{"formula": "Li₃BP₂O₈", "sg": "P1̄, triclinic", "case": "p-type carriers", "xc": "r²SCAN+SOC", "remark": "The holes are so heavy that they may hop rather than move in bands, which the calculation assumes", "absolute Seebeck coefficient S(T = 300 K) at doping level N = 1e+18 cm⁻³ [μV/K]": 742, "absolute Seebeck coefficient S(T = 300 K) at doping level N = 1e+19 cm⁻³ [μV/K]": 544, "absolute Seebeck coefficient S(T = 300 K) at doping level N = 1e+20 cm⁻³ [μV/K]": 346, "absolute Seebeck coefficient S(T = 300 K) at doping level N = 1e+21 cm⁻³ [μV/K]": 152}
{"formula": "SrYO(BO3)", "sg": "Pnma", "case": "holes", "xc": "r²SCAN+SOC", "absolute Seebeck coefficient S(T = 300 K) at doping level N = 1e+18 cm⁻³ [μV/K]": 720, "absolute Seebeck coefficient S(T = 300 K) at doping level N = 1e+19 cm⁻³ [μV/K]": 522, "absolute Seebeck coefficient S(T = 300 K) at doping level N = 1e+20 cm⁻³ [μV/K]": 325, "absolute Seebeck coefficient S(T = 300 K) at doping level N = 1e+21 cm⁻³ [μV/K]": 134}
{"formula": "Pb₃O₄", "sg": "Pbam, orthorhombic", "case": "p-type carriers", "xc": "r²SCAN+SOC", "absolute Seebeck coefficient S(T = 300 K) at doping level N = 1e+18 cm⁻³ [μV/K]": 422, "absolute Seebeck coefficient S(T = 300 K) at doping level N = 1e+19 cm⁻³ [μV/K]": 230, "absolute Seebeck coefficient S(T = 300 K) at doping level N = 1e+20 cm⁻³ [μV/K]": 79, "absolute Seebeck coefficient S(T = 300 K) at doping level N = 1e+21 cm⁻³ [μV/K]": 37}
{"formula": "ErRbO₂", "sg": "R3̄m, rhombohedral", "case": "n-type conduction", "xc": "r²SCAN+SOC", "absolute Seebeck coefficient S(T = 300 K) at doping level N = 1e+18 cm⁻³ [μV/K]": -527, "absolute Seebeck coefficient S(T = 300 K) at doping level N = 1e+19 cm⁻³ [μV/K]": -330, "absolute Seebeck coefficient S(T = 300 K) at doping level N = 1e+20 cm⁻³ [μV/K]": -148, "absolute Seebeck coefficient S(T = 300 K) at doping level N = 1e+21 cm⁻³ [μV/K]": -39}